Crystal; Symmetry; System; Functional; Mean density of states in a window of roughly ±0.2 eV centred on EF [states/eV per atom]
In3Ni2(10-10); P-3m1, #164; film thickness 11.3 Å; DFT-r2SCAN; 0.467
Al3CuTi(11-20); P3m1, #156; film thickness 4.2 Å; DFT-PBE; 0.758